Formula  Space group  System  Theory  Result
Sn3Si  P-4m2  -  GFN1-xTB (tight binding)  ω_max(Γ) of the simulation cell 340.7 1/cm
orthorhombic ordered In0.4Al0.6As0.8P0.2  Imm2  -  MACE-MPA-0 (machine-learned potential)  Voigt–Reuss–Hill shear modulus 29.83 GPa; Hill Young's modulus E_H 78.20 GPa; ω_max(Γ) of the simulation cell 394.8 1/cm; formation energy referenced to the Imm2 phases of In2Al3P5 and In2Al3As5 0.046 meV/atom; Hill-averaged Poisson ratio 0.311; empirically estimated Vickers hardness 4.504 GPa
tetragonal YLaP2O8  I-4m2  -  DFT (PBE)  ω_max(Γ) of the simulation cell 1016 1/cm
TaW  Cmm2  (010) surface, 4.6 Å film  DFT (PBEsol)  work function φ 4.75 eV